At the LAK on r²SCAN geometries level, an H atom (neighbours Zn at 1.74 Å (which has 3 O), In at 1.83 Å (4 O); nearest O at 2.73 and 2.77 Å) at an O vacancy holding one H (charge +1; as H on metal; the missing O was bonded to 3 In and 1 Zn; nearest metals Zn at 1.9 Å, In at 2.0 Å, In at 2.4 Å, In at 2.4 Å and Ga at 3.5 Å) in a-InGaZnO4 (remark: such values missed their lab check, which had only other elements; a learned potential made the glass) shows a ²H quadrupole coupling constant C_Q of 0.052 MHz and an electric-field-gradient (EFG) asymmetry η of 0.58.